With DFT (LDA), we obtain for a neutral Ta vacancy defect in Ta2O5 (Cmmm) (supercell of 28 atoms, under tantalum-rich conditions) (remark: doubtful: it includes the strain energy of another functional's geometry) a defect formation energy of 14.3 eV. With LAK, we obtain for a neutral C interstitial in AgPb (Pm-3m) (32-atom cell, Ag-rich) (remark: doubtful: it includes the strain energy of another functional's geometry) a defect formation energy of 4.4 eV. Calculations on a neutral Ge self-interstitial in ordered Si0.5Ge0.5 (Pm) (supercell of 32 atoms, under silicon-rich conditions) with PET-MAD-S 1.6 (machine-learned potential) yield a defect formation energy of 3.7 eV. Calculations on a neutral P antisite on the Al site (next to 1 N) in GaAl3N3P (P3m1) (32-atom cell, chemical potentials of the pure elements) with DFT-PBE (remark: doubtful: a reported test of magnetic order or of stability may not show what is said of it) yield a defect formation energy of 0.6 eV. Calculations on a neutral Al vacancy defect in Sc2GaAlO6 (R3) (40-atom cell, chemical potentials of the pure elements) with SevenNet-0 (machine-learned potential) yield a defect formation energy of 12.0 eV. Calculations on a neutral Rb vacancy defect (next to 4 F and 2 H) in Rb3KH2F2 (I4/mmm) (32-atom cell, chemical potentials of the pure elements) with r2SCAN+D3(BJ)-ATM (remark: doubtful: it includes the strain energy of another functional's geometry) yield a defect formation energy of 3.8 eV. Calculations on a neutral P vacancy defect in ordered AlP0.5Sb0.5 (R3m) (28-atom cell, chemical potentials of the pure elements) with SevenNet-0+D3(BJ) (machine-learned potential) yield a defect formation energy of 2.5 eV. Calculations on a neutral As vacancy defect in LiMnAs (P4/nmm) (24-atom cell, chemical potentials of the pure elements) with PET-OMat-S (machine-learned potential) (remark: not the ground state) yield a defect formation energy of 3.1 eV. With SevenNet-0 (machine-learned potential), we obtain for a neutral In antisite on the Al site in InAlO3 (R32) (40-atom cell, chemical potentials of the pure elements) a defect formation energy of 3.7 eV. With rSCAN, we obtain for a neutral Cu interstitial in GaGeTe (R-3m) (24-atom cell, from the pure elements) (remark: doubtful: it includes the strain energy of another functional's geometry) a defect formation energy of 1.7 eV. Calculations on a neutral C vacancy in HfNbCN (R3m) (28-atom cell, from the pure elements) with DFT-r2SCAN yield a defect formation energy of 2.0 eV. With PBE+D3, we obtain for a neutral Li vacancy defect in LiHg2Bi (Fm-3m) (32-atom cell, chemical potentials of the pure elements) (remark: doubtful: it includes the strain energy of another functional's geometry) a defect formation energy of 1.1 eV. Calculations on a neutral Al vacancy defect in GaAlO3 (R32) (40-atom cell, chemical potentials of the pure elements) with DFT-r2SCAN yield a defect formation energy of 13.0 eV. With DFT-r2SCAN, we obtain for a neutral S vacancy defect (next to 1 Zr) in perovskite BaZrS3 (Pnma) (40-atom cell, chemical potentials of the pure elements) a defect formation energy of 3.8 eV. Calculations on a neutral Al self-interstitial in Al3PAs2 (I-4m2) (30-atom cell, chemical potentials of the pure elements) with DFT-PBEsol (remark: doubtful: it includes the strain energy of another functional's geometry) yield a defect formation energy of 3.4 eV. With DFT-r2SCAN, we obtain for the neutral O interstitial in C15 KBi2 (supercell of 24 atoms, under bismuth-rich conditions) (remark: doubtful: it includes the strain energy of another functional's geometry) a defect formation energy of -1.3 eV. With DFT-PBE, we obtain for the neutral N interstitial in ordered In0.2Al0.8 (I4/mmm) (supercell of 25 atoms, under indium-rich conditions) a defect formation energy of -1.2 eV. With PET-OMat-S+D3(BJ) (machine-learned potential), we obtain for a neutral Sc vacancy in CdSc2O4 (Fd-3m) (28-atom cell, from the pure elements) a defect formation energy of 13.4 eV. Calculations on a neutral Hf vacancy defect in ordered Hf0.25Ti0.75N (Pmmm) (32-atom cell, chemical potentials of the pure elements) with DFT-PBE (remark: doubtful: it includes the strain energy of another functional's geometry) yield a defect formation energy of 3.3 eV. Calculations on a neutral Y antisite on the Sc site in YSc2Ga2N5 (R-3m) (30-atom cell, chemical potentials of the pure elements) with DFT-r2SCAN yield a defect formation energy of 0.8 eV. With DFT-PBEsol, we obtain for a neutral Pb vacancy defect (6-fold site) in shandite (Ni3Pb2S2) (28-atom cell, chemical potentials of the pure elements) a defect formation energy of 1.7 eV. Calculations on a neutral O vacancy defect (next to 2 Ge and 1 Sn) in Ge2SnSiO8 (Immm) (36-atom cell, chemical potentials of the pure elements) with DFT-r2SCAN (remark: doubtful: it includes the strain energy of another functional's geometry) yield a defect formation energy of 4.4 eV. Calculations on a neutral Nb vacancy in HfNbC2 (Pmmn) (32-atom cell, from the pure elements) with PET-OMAD-S (machine-learned potential) yield a defect formation energy of 6.6 eV. With DFT-PBEsol, we obtain for a neutral N self-interstitial in ordered Ge2.5Si0.5N4 (I-4) (28-atom cell, chemical potentials of the pure elements) a defect formation energy of 3.8 eV.